{"compound": "CaAuZn3", "system": "thin (100)-oriented layer, about 8 Å thick, with copper in place of the outermost gold", "method": "HSE", "work function Φ [eV]": 3.50}